First-principles data

crystal & case & functional & remark & result \\
\hline
silicon (100) surface, 2×1 dimer reconstruction, with one hydrogen atom on each dimer atom & bis(acetylacetonato)dioxomolybdenum adsorbed, cell footprint 2.36 nm², gas pressure set to 10 Pa & transition-state theory on HSE06-D3(BJ)//r2SCAN+rVV10 & not checked against measurements & log10 of the equilibrium site occupancy (fraction of sites) by the intact molecule at 250 °C, neglecting reactions -4.9 \\
amorphous HfO2 with 6.7 OH per nm² & bis(cyclopentadienyl)cobalt adsorbed, 1.19 nm² cell, gas at 10 Pa & transition-state theory on HSE06-D3(BJ)//r2SCAN+rVV10 & not checked against measurements; one patch of a glass that a learned potential made & log10 of the equilibrium site occupancy (fraction of sites) by the intact molecule at 250 °C, neglecting reactions -1.6 \\
clean (100) surface of TiN & hydridodimethylaluminium adsorbed on a full inhibitor layer of butanethiol (bound by BuSH → C4H9S* + ½ H2; 5.6 per nm²), cell footprint 1.78 nm², gas pressure set to 10 Pa & transition-state theory on rev-vdW-DF2//r2SCAN+rVV10 & not checked against measurements; its electronic state is in doubt; the reference layer relaxed to a lower form; with estimated vibrations & log10 of the equilibrium site occupancy (fraction of sites) by the intact molecule at 250 °C, neglecting reactions -9.4 \\
W(110) (clean surface) & tetrakis(dimethylamido)hafnium adsorbed on a full inhibitor layer of pentanenitrile (bound by BuCN → C5H8N* + ½ H2; 2.7 per nm²), cell footprint 1.48 nm², gas pressure set to 10 Pa & transition-state theory on r2SCAN+rVV10 & not checked against measurements; with estimated vibrations & log10 of the equilibrium site occupancy (fraction of sites) by the intact molecule at 250 °C, neglecting reactions -7.3 \\
hydroxylated rutile-type SnO$_2$(110) with 4.7 μ1-OH and 4.7 μ2-OH per nm² & MoOCl4 adsorbed, cell footprint 1.29 nm², gas pressure set to 10 Pa & transition-state theory on rev-vdW-DF2//r2SCAN+rVV10 & not checked against measurements; a lower, reacted state exists; includes a surface proton's move; sensitive to the slab's thickness & log10 of the equilibrium site occupancy (fraction of sites) by the intact molecule at 250 °C, neglecting reactions -5.0 \\
uncovered WC(0001) terminated by W & (cyclopentadienyl)tris(dimethylamido)hafnium adsorbed, cell footprint 0.88 nm², gas pressure set to 10 Pa & transition-state theory on rev-vdW-DF2//r2SCAN+rVV10 & not checked against measurements & log10 of the equilibrium site occupancy (fraction of sites) by the intact molecule at 250 °C, neglecting reactions 0.0 \\
Cu(111) (clean surface) & (cyclopentadienyl)tris(dimethylamido)hafnium adsorbed on a full inhibitor layer of butanoic acid (bound by nPrCOOH → C4H7O2* + ½ H2; 6.1 per nm²), less one molecule per cell,, cell footprint 1.48 nm², gas pressure set to 10 Pa & transition-state theory on optB88-vdW//r2SCAN+rVV10 & not checked against measurements; with estimated vibrations & log10 of the equilibrium site occupancy (fraction of sites) by the intact molecule at 250 °C, neglecting reactions -8.1 \\
bare Mo(110) & MoF6 adsorbed on a full inhibitor layer of butylphosphonic acid (bound by BuPO3H2 → PC4H10O3* + ½ H2; 5.9 per nm²), less one molecule per cell,, 1.54 nm² cell, gas at 10 Pa & transition-state theory on r2SCAN+rVV10 & not checked against measurements; each molecule is taken to wait as the bound ion; the adsorbed precursor is ionized, so this holds only at about one per cell; the reference layer relaxed to a lower form; with estimated vibrations & log10 of the equilibrium site occupancy (fraction of sites) by the intact molecule at 400 °C, neglecting reactions 0.0 \\
amorphous SiO2 with 4.1 OH per nm² & hydridodimethylaluminium adsorbed, 1.45 nm² cell, gas at 10 Pa & transition-state theory on optB88-vdW//r2SCAN+rVV10 & not checked against measurements; one patch of a glass that a learned potential made; the slab has a lower form & log10 of the equilibrium site occupancy (fraction of sites) by the intact molecule at 250 °C, neglecting reactions -2.1 \\
Ir(111) (clean surface) & MoO2Cl2 adsorbed on a full inhibitor layer of (dimethylamino)trimethylsilane (bound by SiMe3(NMe2) → SiC5H14N* + ½ H2; 1.9 per nm²), cell footprint 1.59 nm², gas pressure set to 10 Pa & transition-state theory on r2SCAN+rVV10 & not checked against measurements; with estimated vibrations & log10 of the equilibrium site occupancy (fraction of sites) by the intact molecule at 400 °C, neglecting reactions -6.8 \\
germanium (100) surface, 2×1 dimer reconstruction, with one hydrogen atom on each dimer atom & bis(ethylcyclopentadienyl)ruthenium adsorbed, cell footprint 1.28 nm², gas pressure set to 10 Pa & transition-state theory on r2SCAN+rVV10 & not checked against measurements & log10 of the equilibrium site occupancy (fraction of sites) by the intact molecule at 250 °C, neglecting reactions -7.8 \\
a-TiO$_2$ with an OH site density of 4.1 sites/nm² & TiCl4 adsorbed on a full inhibitor layer of (dimethylamino)trimethylsilane (bound by SiMe3(NMe2) + H* → SiC3H9* + C2H7N; 3.4 per nm²), cell footprint 1.46 nm², gas pressure set to 10 Pa & transition-state theory on rev-vdW-DF2//r2SCAN+rVV10 & not checked against measurements; one patch of a glass that a learned potential made; with estimated vibrations & log10 of the equilibrium site occupancy (fraction of sites) by the intact molecule at 250 °C, neglecting reactions -7.9 \\
wz-CoO(0001) with 5.7 bridging OH nm⁻², as a model of the native oxide on cobalt & HfCl4 adsorbed on a full inhibitor layer of 3-hexyne (bound by hexyne + H* → C6H11*; 2.8 per nm²), cell footprint 1.40 nm², gas pressure set to 10 Pa & transition-state theory on optB88-vdW//r2SCAN+rVV10 & not checked against measurements; this method nearly closes the oxide's gap; with estimated vibrations & log10 of the equilibrium site occupancy (fraction of sites) by the intact molecule at 250 °C, neglecting reactions -8.8 \\
Ru(0001) with a (2×2) overlayer of 0.25 ML O in hcp hollow sites & MoO2Cl2 adsorbed on a full inhibitor layer of (dimethylamino)trimethylsilane (bound by SiMe3(NMe2) → SiC3H9* + C2H6N*; 1.1 per nm²), cell footprint 1.76 nm², gas pressure set to 10 Pa & transition-state theory on r2SCAN+rVV10 & not checked against measurements; the inhibitors move aside, over an unknown barrier; with estimated vibrations & log10 of the equilibrium site occupancy (fraction of sites) by the intact molecule at 400 °C, neglecting reactions -0.9 \\
Si0.5Ge0.5(100), with OH on each dimer's Si and H on its Ge, on alternate sides of the row & MoF6 adsorbed, 1.22 nm² cell, gas at 10 Pa & transition-state theory on HSE06-D3(BJ)//r2SCAN+rVV10 & not checked against measurements; an electron probably moves on adsorption; its electronic state is in doubt; one random arrangement of the alloy & log10 of the equilibrium site occupancy (fraction of sites) by the intact molecule at 250 °C, neglecting reactions -1.9 \\
a-MoO$_3$ with 4.1 OH/nm² (Mo native oxide model) & MoCl5 adsorbed on a full inhibitor layer of butylphosphonic acid (bound by BuPO3H2 + OH* → PC4H10O3* + H2O; 3.4 per nm²), cell footprint 1.46 nm², gas pressure set to 10 Pa & transition-state theory on optB88-vdW//r2SCAN+rVV10 & not checked against measurements; one patch of a glass that a learned potential made; with estimated vibrations & log10 of the equilibrium site occupancy (fraction of sites) by the intact molecule at 400 °C, neglecting reactions -4.8 \\
4H-SiC(0001), with one H on each top Si atom & tricarbonyl(trimethylenemethane)ruthenium adsorbed, 0.98 nm² cell, gas at 10 Pa & transition-state theory on rev-vdW-DF2//r2SCAN+rVV10 & not checked against measurements; on the hexagonally stacked one of this polytype's two terraces & log10 of the equilibrium site occupancy (fraction of sites) by the intact molecule at 250 °C, neglecting reactions -10.6 \\
amorphous WO3 with 4.1 OH per nm² (a model of tungsten's native oxide) & MoO2Cl2 adsorbed on a full inhibitor layer of butylphosphonic acid (bound by BuPO3H2 + OH* → PC4H10O3* + H2O; 1.4 per nm²), less one molecule per cell,, 1.46 nm² cell, gas at 10 Pa & transition-state theory on ωB97M-V//r2SCAN+rVV10 & not checked against measurements; one patch of a glass that a learned potential made; with estimated vibrations & log10 of the equilibrium site occupancy (fraction of sites) by the intact molecule at 400 °C, neglecting reactions -8.5 \\
a-Ta$_2$O$_5$ (4.7 OH/nm²) after the reaction O-H* + Mo(NtBu)2(NMe2)2 → O-Mo(NtBu)2(NMe2)* + HNMe2 & H2 adsorbed, cell footprint 1.27 nm², gas pressure set to 10 Pa & transition-state theory on HSE06-D3(BJ)//r2SCAN+rVV10 & not checked against measurements; one patch of a glass that a learned potential made; the reference surface relaxed to a lower form; the slab has a lower form & log10 of the equilibrium site occupancy (fraction of sites) by the intact molecule at 250 °C, neglecting reactions -7.7 \\
Pt(111) (clean surface) & H2O adsorbed on a full inhibitor layer of butanethiol (bound by BuSH → C4H9S* + ½ H2; 5.4 per nm²), cell footprint 1.67 nm², gas pressure set to 10 Pa & transition-state theory on rev-vdW-DF2//r2SCAN+rVV10 & r2SCAN+rVV10 missed its lab check on layers' densities and losses; the reference surface relaxed to a lower form & log10 of the equilibrium site occupancy (fraction of sites) by the intact molecule at 250 °C, neglecting reactions -10.3 \\
amorphous Al2O3 with 7.2 OH per nm² & GaCl3 adsorbed on a full inhibitor layer of aniline (bound by aniline + OH* → C6H6N* + H2O; 4.5 per nm²), 1.11 nm² cell, gas at 10 Pa & transition-state theory on optB88-vdW//r2SCAN+rVV10 & not checked against measurements; one patch of a glass that a learned potential made; the slab has a lower form; with estimated vibrations & log10 of the equilibrium site occupancy (fraction of sites) by the intact molecule at 250 °C, neglecting reactions -9.5 \\
bare TiSi$_2$ (C54) (001) & (benzene)(1,3-cyclohexadiene)ruthenium adsorbed, cell footprint 1.57 nm², gas pressure set to 10 Pa & transition-state theory on rev-vdW-DF2//r2SCAN+rVV10 & not checked against measurements; the adsorbed molecule has a nearly broken bond; the slab has a lower form & log10 of the equilibrium site occupancy (fraction of sites) by the intact molecule at 250 °C, neglecting reactions 0.0 \\
(0001) facet of wurtzite-type ZnO bearing 5.6 bridging hydroxyl (OH) groups per square nanometer & bis(ethylcyclopentadienyl)ruthenium adsorbed on a full inhibitor layer of butanethiol (bound by BuSH + OH* → C4H9S* + H2O; 5.5 per nm²), less one molecule per cell,, cell footprint 1.44 nm², gas pressure set to 10 Pa & transition-state theory on r2SCAN+rVV10 & not checked against measurements; the polar slab has an unscreened field; with estimated vibrations & log10 of the equilibrium site occupancy (fraction of sites) by the intact molecule at 250 °C, neglecting reactions -9.5 \\
β-Si3N4(0001) with 6.0 OH and 6.0 NH per nm², carrying the product of Ru(chd)(CO)3 → Ru(chd)(CO)2* + CO & H2 adsorbed, cell footprint 1.50 nm², gas pressure set to 10 Pa & transition-state theory on r2SCAN+rVV10 & not checked against measurements; the reference surface relaxed to a lower form; the slab has a lower form & log10 of the equilibrium site occupancy (fraction of sites) by the intact molecule at 250 °C, neglecting reactions -7.9 \\